## PdTe2/PtTe2 monolayer
r2SCAN+rVV10 with HSE06 band edges results
remark: this method failed a lab check: a barrier's change between two contacts, against spectra
electron barrier: 0.661 eV
hole barrier: -0.00948 eV

## film of cubic NbC(100) on zinc-blende AlSb(100)
r2SCAN+rVV10 results
shortest distance across: 2.02 Å
interface dipole: -1.18 eV

## cubic ZrO2(111)/monoclinic Te2O5(10-1) heterojunction
r2SCAN+rVV10 with HSE06 band edges results
valence offset (film less substrate): 0.00615 eV
conduction offset (film less substrate): 1.67 eV

## Fm-3m SrS(100) on Pbam PbZrO3(001)
r2SCAN+rVV10 results
work of separation: 1.74 J/m²
shortest distance across: 2.61 Å
interface dipole: 0.269 eV

## film of cubic Na2S(110) on cubic GaP(110), coincidence cell 2
r2SCAN+rVV10 results
work of separation: 0.625 J/m²
shortest distance across: 2.37 Å
interface dipole: -1.84 eV

## film of hexagonal Ti(10-11) on tetragonal ZnGa2Se4(100)
r2SCAN+rVV10 results
shortest distance across: 2.49 Å
interface dipole: -0.807 eV

## NiAs/In2AsP(110)
r2SCAN with HSE06 band edges results
remark: this method failed a lab check: a barrier's change between two contacts on one III–V crystal; this method failed a lab check: a barrier's change between two nitrides or other such compounds on Si or Ge
electron barrier: -0.125 eV
hole barrier: 0.875 eV

## Fm-3m KCl(110) on Pm-3m LaAlO3(110)
r2SCAN+rVV10 results
work of separation: 0.492 J/m²
shortest distance across: 2.60 Å
interface dipole: -1.70 eV